TM gives a (100) film of CuIr2Nb (about 8 Å thick ({110} on the underlying tetragonal axes), with Pd for the outermost Cu) a calculated energy band gap of 0.00 eV. Experimentally, bulk TiSi (Pnma) has a band gap of 0 eV (metallic, no gap). PBEsol+DMFT predicts that a TiSi(100) slab (space group Cmmm, orthorhombic) (5.4 Å film) has a calculated energy band gap of 0.00 eV. PBEsol gives a BiCuSr(11-20) slab (space group P-6m2, hexagonal) (18.2 Å film) a calculated energy band gap of 0.00 eV. HISS predicts that a RuMo2Nb3(010) slab (space group Cmmm, orthorhombic) (6.7 Å film) has a calculated energy band gap of 0.00 eV. LDA gives a sheet of ThOI2 (space group R3m, rhombohedral) (4 layers) a calculated energy band gap of 1.37 eV. HSE06 predicts that Pt7Ag5 (space group P2/m) has a calculated energy band gap of 0.00 eV. HSE12s predicts that a NiPtHf2Si2(11-20) slab (space group R3m, rhombohedral) (6.3 Å film) (remark: doubtful: the run may have ended in a false, metastable or unconverged electronic or spin state) has a calculated energy band gap of 0.00 eV. BEEF-vdW gives ZnSn2PbSe3S (space group P1, triclinic) a calculated energy band gap of 0.70 eV. HSE06 predicts that a (100) film of HfZrZn4 (about 8 Å thick ({11-20} on the underlying hexagonal axes), with Hg for the outermost Zn) has a calculated energy band gap of 0.00 eV. HSE06 gives Au3Cu2Pd3 (space group Amm2, orthorhombic) a calculated energy band gap of 0.00 eV. LDA predicts that AlGa2InSe6 (space group C2/c, monoclinic) (remark: doubtful: the gap is so narrow that the bands may be crossed or inverted) has a calculated energy band gap of 0.12 eV. HISS gives a NiAs-type CoSb(11-20) slab (7.6 Å film) a calculated energy band gap of 0.00 eV. r²SCAN+SOC gives Al2In2AsSb3 (space group P1, triclinic) a calculated energy band gap of 0.40 eV. HSE06@PBE predicts that the (100) surface of Pb2CdS3 (space group Immm) (8.0 Å film) has a calculated energy band gap of 2.02 eV. HSE06 gives a ScGeTe(100) slab (space group P4/nmm, tetragonal) (9.6 Å film) a calculated energy band gap of 0.00 eV. HSEsol gives a (110) film of AgBr (about 14 Å thick, with Cs for the outermost Ag) a calculated energy band gap of 0.00 eV.